Computed values

Calculations on an isolated sheet of Mo4S5Se2Te (Pm) (1 layer) with PET-MAD-S 1.6+D3(BJ) (machine-learned potential) yield a ΔEf of -0.8 eV atom⁻¹. With SevenNet-0 (machine-learned potential), we obtain for Y3NiZn2Al3 (P-62m) a ΔEf of -0.5 eV atom⁻¹. With r²SCAN+SOC, we obtain for a sheet of Nb2RhS6 (C2/m) (1 layer) (remark: doubtful: it includes the strain energy of another functional's geometry) a ΔEf of -1.0 eV atom⁻¹. With r2SCAN, we obtain for Co5Ga6 (Immm) a ΔEf of -0.2 eV atom⁻¹. With PET-OMAD-S (machine-learned potential), we obtain for CaLaSe2 (I4_1/amd) a ΔEf of -1.9 eV atom⁻¹. Calculations on CdInAsS (R3m) with PET-MAD-S 1.6+D3(BJ) (machine-learned potential) yield a ΔEf of -0.6 eV atom⁻¹. Calculations on Hf2PSe (R3m) with PET-OMat-S (machine-learned potential) yield a ΔEf of -1.2 eV atom⁻¹. With PBEsol, we obtain for Zr3Ir2PdAl3 (P-62m) a ΔEf of -0.9 eV atom⁻¹. With MACE-MPA-0 (machine-learned potential), we obtain for CoPt3Cu5 (Fmm2) a ΔEf of -0.1 eV atom⁻¹. Calculations on Na2PtS2 (Immm) with r2SCAN yield a ΔEf of -1.0 eV atom⁻¹. With PBEsol, we obtain for Co6CuAg2Al6 (Fmmm) a ΔEf of -0.2 eV atom⁻¹. With r2SCAN, we obtain for Au2Ag6Sb (Immm) a ΔEf of 0.0 eV atom⁻¹.